MS2 gives HgPbTe2 in P4/mmm (remark: doubtful) a density of states within about 0.4 eV of the Fermi level of 0.439 states/eV per atom.
PBEsol gives a neutral carbon vacancy (VC) (next to 3 Hf and 3 Zr) in HfZr$_2$C$_2$N in P3m1, no. 156 (24-atom cell) a density of states within about 0.4 eV of the Fermi level of 0.237 states/eV per atom.